Calculated properties

formula & symmetry & case & method & result \\
\hline
Fe$_2$CoPt$_3$ & P4/mmm & - & DFT-LDA & D(E) averaged from about 0.4 eV below to about 0.4 eV above E$_F$ 1.073 states/eV per atom; spin polarization near the Fermi level -38.26 %; highest spin magnetic moment among all atomic sites 2.762 μ_B \\
Co$_3$Si & I4/mcm & Ge$_\text{Si}$ defect, substituted fraction x = 1/8 & GGA-PBEsol & D(E) averaged from about 0.4 eV below to about 0.4 eV above E$_F$ 1.310 states/eV per atom; spin polarization near the Fermi level -26.33 %; M$_{tot}$ per cell 15.69 μ_B; highest spin magnetic moment among all atomic sites 0.790 μ_B \\
Fe3Ir & Fm-3m & neutral Fe-on-Ir antisite, 32-atom cell & GGA-PBEsol & D(E) averaged from about 0.4 eV below to about 0.4 eV above E$_F$ 0.869 states/eV per atom; spin polarization near the Fermi level 4.99 %; M$_{tot}$ per cell 70.04 μ_B; highest spin magnetic moment among all atomic sites 2.699 μ_B \\
TaW$_2$MoSe$_8$ & Cm & - & HISS & D(E) averaged from about 0.4 eV below to about 0.4 eV above E$_F$ 0.171 states/eV per atom \\
La$_3$Pd$_2$NiSn$_3$ & P31m & Sb$_\text{Sn}$ defect, substituted fraction x = 1/9 & HSE & D(E) averaged from about 0.4 eV below to about 0.4 eV above E$_F$ 0.337 states/eV per atom \\
ordered TiW$_{0.5}$Mo$_{0.5}$Te$_4$ & Pmm2 & neutral Va$_\text{Te}$ defect (next to 1 Mo and 2 Ti), 24-atom simulation cell & r²SCAN & D(E) averaged from about 0.4 eV below to about 0.4 eV above E$_F$ 0.501 states/eV per atom \\
Hf$_2$WTiC$_4$ & R3m & neutral Va$_\text{C}$ defect (next to 3 Hf and 3 Ti), 32-atom simulation cell & r²SCAN & D(E) averaged from about 0.4 eV below to about 0.4 eV above E$_F$ 0.254 states/eV per atom \\
CaHf$_2$Ni$_9$ & C2/m & Pt$_\text{Ni}$ defect (site 2 of 3), substituted fraction x = 1/27 & r²SCAN & D(E) averaged from about 0.4 eV below to about 0.4 eV above E$_F$ 0.862 states/eV per atom; spin polarization near the Fermi level -25.36 %; highest spin magnetic moment among all atomic sites 0.317 μ_B \\
MgY$_2$Ga$_2$ & P4/mbm & - & HSE & D(E) averaged from about 0.4 eV below to about 0.4 eV above E$_F$ 0.565 states/eV per atom \\
W$_2$MoN$_3$ & C2 & - & HISS & D(E) averaged from about 0.4 eV below to about 0.4 eV above E$_F$ 0.440 states/eV per atom \\
Sr$_2$Pd$_4$Zn$_3$Al & P$\bar{4}$m2 & In$_\text{Al}$ defect, substituted fraction x = 1/4 & GGA-PBEsol & D(E) averaged from about 0.4 eV below to about 0.4 eV above E$_F$ 0.398 states/eV per atom \\
TaZrS$_4$ & P2/m & - & optB88-vdW & D(E) averaged from about 0.4 eV below to about 0.4 eV above E$_F$ 0.395 states/eV per atom \\